DFT results

Q: What does RPBE give for the (10-12) surface of ScOs2 (P63/mmc)?
A: The C adsorption energy (RPBE) is 1.33 eV.

Task: estimate the r²SCAN+rVV10 result for CdAl2O(BO3)2 (R32).
Answer: total magnetic moment per atom 0.00 μ_B/atom

Task: estimate the DD-RSH-CAM result for TaOI2 (C2/m).
Answer: calculated band gap energy E_g from DD-RSH-CAM 2.04 eV

Task: estimate the hybrid DFT (HSE06) result for ZrCu4S4 (I-42m, no. 121).
Answer: calculated band gap E_g 2.78 eV

Task: estimate the hybrid DFT (HSE06) result for AlVO4 (Cmcm).
Answer: calculated E_g (direct) 4.76 eV

Q: What does r²SCAN+rVV10 give for a (0 0 1)-oriented Sn7Nb3 surface (P-1, no. 2)?
A: The workfunction is 4.86 eV.

Q: What does DFT (r2SCAN) give for βII-VLi3O4?
A: The density is 2.68 g/cm³, the energy above the lowest-energy combination of other phases is -155 meV atom⁻¹ and the energy of cohesion is 5.14 eV atom⁻¹.

Q: What does our DFT code (PBEsol) give for GaN: GaN with 1 Mg, 2 O and 1 H added, and 1 N removed, in charge state −2, structure 6de7c2?
A: The ΔE vs. initial structure is -1.32 eV.

Task: estimate the DFT (r2SCAN) result for Al2LiNaO4 (R-3m, no. 166).
Answer: self-trapping energy E_ST of a hole 0.80 eV and hole polaron level above the VBM 2.30 eV

Q: What does our DFT code (r²SCAN) give for SnS with 10% SnSe, doped with 10^19.42 cm⁻³ Li, grown at 200 °C with anion share 1 and 10^−1.5 bar of hydrogen, annealed at 200 °C (remark: hydrogen from H2 or its compound with the anion, whichever gives it the lower chemical potential; in holes, at the solubility limit)?
A: The common logarithm of the doping limit per cubic centimetre is 19.83.

Q: What does DFT (r2SCAN) give for Ni4AcCa (F-43m, no. 216)?
A: The total magnetic moment per atom is 0.00 μ_B/atom.

Q: What does our DFT code (PBEsol) give for AlN: AlN with 1 Ge added, and 1 Al and 2 N removed, in charge state −1, structure 0c6dc0?
A: The ΔE vs. initial structure is -1.64 eV.

Task: estimate the DFT (r2SCAN) result for Al3Ba (I4_1/amd, no. 141).
Answer: density 3.46 g/cm³, energy above the lowest-energy combination of other phases 32 meV atom⁻¹, energy of cohesion 3.46 eV atom⁻¹ and DOS at E_F 0.41 per eV per atom

Q: What does DFT (r2SCAN) give for AlIrLa (Pnma, no. 62)?
A: The cell volume per atom is 21.0 Å³/atom.

Task: estimate the DD-r²SCANH with spin-orbit coupling result for Hf2N2IBr (P21/m).
Answer: offset of the lowest direct gap above the band gap computed with DD-r²SCANH 0.92 eV

Task: estimate the r²SCAN+rVV10 result for KSrPSe4 (P21/m).
Answer: total magnetic moment per atom 0.00 μ_B/atom

Q: What does PET-MAD corrected by rev-vdW-DF2, by classical dynamics give for BaRaH4 (Pmc2_1, no. 26) (element: H, temperature: 600, vacancies: 2)?
A: The log₁₀ of the hydrogen self-diffusion coefficient (or its upper limit) from molecular dynamics with a DFT-corrected interatomic potential at 600 K with 2% of H sites vacant is -5.66 cm²/s and the log σ_ion (or upper bound) for H at T = 600 K and 2% H-site vacancy concentration is -0.50 log₁₀ of S/cm.

Task: estimate the VASP (PBE, half hole) result for the HS–Si–NH–Si–Cl dimer under +0.5% strain.
Answer: ΔE_B(N 1s) -1.22 eV and Si 2p chemical shift for the right-hand atom 1.26 eV

Task: estimate the r²SCAN+rVV10 result for AcS (P-6m2, no. 187).
Answer: maximum atomic magnetic moment μ_max 0.19 μB, spontaneous magnetization 0.00 T, abs((N_↑ − N_↓)/(N_↑ + N_↓)) at E_F 0.0 % and energy advantage of parallel spin alignment over the best alternative arrangement -14 meV per magnetic atom

Task: estimate the DFT (r2SCAN) result for Ta3VB8 (P6/mmm).
Answer: maximum atomic magnetic moment μ_max 1.08 μB, spontaneous magnetization 0.12 T, abs((N_↑ − N_↓)/(N_↑ + N_↓)) at E_F 6 % and energy advantage of parallel spin alignment over the best alternative arrangement 39 meV per magnetic atom

Task: estimate the r²SCAN+U ΔSCF estimate, scaled to measurement result for AlK5O4 (I222, no. 23) (site: K1).
Answer: estimated lowest Eu²⁺ 4f→5d absorption energy 1.54 eV

Q: What does r²SCAN+rVV10 give for a (0 1 0)-oriented SiNI surface (Pca2_1, no. 29)?
A: The semilocal ionization energy is 5.30 eV and the E_vac − E_CBM (semilocal DFT) is 2.37 eV.

Experimentally, AlAs (F-43m) has an ionisation energy of 6 eV and an electron affinity of 3.5 eV (approximate value).
Q: What does DD-RSH-CAM, with the vacuum from r²SCAN+rVV10 give for a (1 1 0)-oriented zincblende AlAs surface?
A: The ionization energy (IE) calculated with the DD-RSH-CAM hybrid functional is 5.87 eV and the EA (DD-RSH-CAM) is 3.67 eV.

Q: What does DFT (r2SCAN) give for a (0001)-oriented CuPrSi surface (P6_3/mmc, no. 194)?
A: The E_surf is 1.68 J m⁻².